When ZrIr2Co (C2/m) is calculated with PBEsol+DMFT, the largest lasting magnetic moment of any d shell in the paramagnetic regime is 0.365 Bohr magnetons, the max. instantaneous d moment is 1.503 Bohr magnetons and the mass enhancement m*/m is 1.329.
When TiTaInC (P63mc) is calculated with DFT-HSE06, the calculated band-gap energy is 0.00 eV.
When AlYSn2 (I4/mmm) is calculated with HISS (remark: without LO-TO splitting), the highest optical phonon frequency at Γ is 233 1/cm.
When RuZn6 (Fm-3m) is calculated with DFT-r2SCAN, the resistivity ρ at 300 K is 47.9 μΩ-cm.
We ran PET-OMAD-S (machine-learned potential) on ordered Sn0.125Si0.875 (Cmm2) and found that its atomic volume is 22.8 Å3/atom.
When ordered RaZr0.5Ti0.5O3 (Fm-3m) is calculated with r²SCAN+D3(BJ), the ω_max(Γ) of the simulation cell is 744.0 1/cm.
We ran DFT-HSE06 on SrLi2SiTe4 (I-42m) (ε_biax = +1.6% in the (001) plane) and found that its calculated band-gap energy is 1.33 eV.
When MgAg2TiS4 (I-42m) is calculated with DFT-PBEsol, the elastic-constant Debye temperature TD is 210.7 K.
We ran GLLB-SC on BaSrTe2 (R3m) and found that its CBM effective mass is 0.50 mₑ.
When Y2GeS (R-3m) is calculated with DFT-r2SCAN, the mass density is 4.964 g/cm3, the average nearest-neighbour interatomic distance is 2.862 Å, the unit cell dimension a is 4.056 Å, the c-axis lattice parameter is 19.91 Å and the ⟨d⟩ from the Y site to its 6 NNs is 2.870 Å.
We ran SevenNet-0 (machine-learned potential) on BaBSe3 (P1) and found that its atomic volume is 29.8 Å3/atom.
When Cs3ZnF6 (P-1) is calculated with DFT-PBEsol, the formation energy from the elements is -2.39 eV per atom.